{"formula": "In1 Pt1 Sr4", "sg": "No. 15", "xc": "r2SCAN", "nearest-neighbour Sr–Pt distance [Å]": 3.05, "nearest-neighbour Sr–In distance [Å]": 3.45}
{"formula": "β-ruthenium tetraphosphide", "sg": "No. 2", "experiment": "band gap 0.64 eV (h, triclinic, powder, 400 to 550 K, thermal gap, twice the resistivity activation energy, resistivity vs temperature)", "xc": "GW (G₀W₀@r2SCAN)", "computed bandgap [eV]": 1.63}
{"formula": "C20H38N2O8", "sg": "No. 2", "xc": "r2SCAN+rVV10", "mean Bader charge on carbon atoms [e]": 0.51, "mean Bader charge on hydrogen atoms [e]": 0.04, "mean Bader charge on oxygen atoms [e]": -1.16, "mean Bader charge on nitrogen atoms [e]": -1.27}
{"formula": "Pd1 Sb1 Tb1", "sg": "No. 194", "xc": "r2SCAN", "average imaginary part of the interband relative permittivity (800–2500 nm)": 17}
{"formula": "C20H20Cl2MnN4O2", "sg": "No. 2", "xc": "r2SCAN+rVV10", "11 component of the elastic stiffness tensor in Voigt notation [GPa]": 31.6, "12 component of the elastic stiffness tensor in Voigt notation [GPa]": 10.5, "13 component of the elastic stiffness tensor in Voigt notation [GPa]": 10.4, "22 component of the elastic stiffness tensor in Voigt notation [GPa]": 29.1, "23 component of the elastic stiffness tensor in Voigt notation [GPa]": 18.5, "33 component of the elastic stiffness tensor in Voigt notation [GPa]": 37.7}
{"formula": "As4 Nb1 Sr3", "sg": "No. 62", "xc": "r2SCAN+rVV10", "ΔH_f [eV per atom]": -1.09}
{"formula": "Ba2Ir3As4", "sg": "Fmmm", "xc": "r2SCAN", "per-atom electron population of the occupied As(4p) states": 3.8, "occupied As 4p band centre relative to E_F [eV]": -3.85}
{"formula": "Fe1 Mn2 Pt9", "sg": "No. 123", "xc": "r2SCAN", "11 component of the elastic stiffness tensor in Voigt notation [GPa]": 323, "12 component of the elastic stiffness tensor in Voigt notation [GPa]": 194, "13 component of the elastic stiffness tensor in Voigt notation [GPa]": 190, "33 component of the elastic stiffness tensor in Voigt notation [GPa]": 322, "44 component of the elastic stiffness tensor in Voigt notation [GPa]": 117, "66 component of the elastic stiffness tensor in Voigt notation [GPa]": 118}
{"formula": "Ru1 Sb1 Y1", "sg": "No. 62", "case": "121Sb Mössbauer spectrum", "xc": "r2SCAN", "isomer shift (IS) at the Sb site relative to InSb [mm/s]": 2.47, "Sb quadrupole coupling constant [mm/s]": -2.44, "EFG tensor eigenvalue V_zz for Sb [×10²¹ V/m²]": 5.57, "Sb quadrupolar asymmetry parameter η_Q": 0.27}
{"formula": "Ba3CaPd", "sg": "Pm-3m", "xc": "r2SCAN", "EFG tensor eigenvalue V_zz for Ba [×10²¹ V/m²]": -6.88, "Ba quadrupolar asymmetry parameter η_Q": 0.00, "size of the Ba NMR quadrupolar coupling C_Q [MHz]": 39.2, "highest Ba NQR frequency [MHz]": 19.6, "EFG tensor eigenvalue V_zz for Ca [×10²¹ V/m²]": 0.00, "EFG tensor eigenvalue V_zz for Pd [×10²¹ V/m²]": 0.00}
{"formula": "Au1 Cu3 Ga4 La2", "sg": "No. 115", "xc": "r2SCAN", "per-atom electron population of the occupied La(5d) states": 2.2, "occupied La 5d band centre relative to E_F [eV]": -2.31, "per-atom electron population of the occupied La(4f) states": 0.2, "occupied La 4f band centre relative to E_F [eV]": -1.75, "per-atom electron population of the occupied Cu(3d) states": 9.7, "occupied Cu 3d band centre relative to E_F [eV]": -3.19}
{"formula": "Cl6 H4 N1 Sb1", "sg": "No. 15", "xc": "r2SCAN+rVV10 shifted to the HSE06 gap", "b-axis refractive index at 589 nm": 1.88, "principal refractive index at 589 nm (axis inclined 35° to c)": 1.89, "refractive index n at 26° from [100] (λ = 589 nm)": 1.91}